According to PET-OMat-S+D3(BJ) (machine-learned potential), a two-dimensional structure of Hf3S5Se in R3, No. 146 (1 layer) has a cleaving energy of 0.40 J m⁻².

At the SevenNet-l3i5+D3(BJ) (machine-learned potential) level, a two-dimensional structure of Mo2WS4Se2 in Cm, No. 8 (2 layers) shows a cleaving energy of 0.57 J m⁻².